Task: estimate the rev-vdW-DF2//r2SCAN+rVV10 result for the etch step (*Si)2(*SiCl)SiCl + HCl(g) → (*Si)2SiCl2 + *SiHCl (HCl breaking the Si-Si dimer bond; biaxially strained by +2%) on Cl/Si(100)-(2×1) with Cl-Si-Si-Cl dimers (1.23 nm² cell) (remark: r2SCAN+rVV10 missed its lab check on barriers; a lower path may exist).
Answer: barrier height ΔE‡ above the adsorbed pre-reaction complex 1.45 eV, barrier height relative to the separated reactants 1.31 eV, reverse barrier 1.60 eV and overall activation energy (maximum energy increase from any state to any subsequent state) 1.45 eV

Q: What does rev-vdW-DF2//r2SCAN+rVV10 give for the reaction O-H* + Hf(OtBu)4 → O-Hf(OtBu)3* + tBuOH (Hf(OtBu)4 = tetrakis(tert-butoxo)hafnium) at a full inhibitor layer of bis(dimethylamino)dimethylsilane (bound by SiMe2(NMe2)2 + H* → SiC4H12N* + C2H7N; 2.1 per nm²), less one molecule per cell, on amorphous SiO₂ film surface with an areal OH density of 4.1/nm² (1.45 nm² cell) (remark: not checked against measurements; crowded by its periodic images; one patch of a glass that a learned potential made; the reference layer relaxed to a lower form; the slab has a lower form)?
A: The barrier height measured from the adsorbed state is 0.68 eV.